hexagonal Ta2WCN2 (P-6m2)
functional: PET-OMat-S (machine-learned potential)
lowest q = 0 optical phonon frequency ν_opt (minus sign if imaginary): 106.7 cm⁻¹